First-principles data

Ge5C7 in Cm, at 2 GPa by PBEsol -> density of states within about 0.4 eV of the Fermi level 0.179 states/eV per atom
TiMo2PtS8 in P3m1, -1% biaxial strain in the (0001) plane by optB88-vdW -> density of states within about 0.4 eV of the Fermi level 0.312 states/eV per atom